Simulation summary

r²SCAN predicts that AcBeF6K (P2_1/m, monoclinic) has an average Bader volume of K of 20.1 Å³, an average Bader volume of Be of 1.3 Å³, an average Bader volume of Ac of 21.0 Å³ and an average Bader volume of F of 15.9 Å³.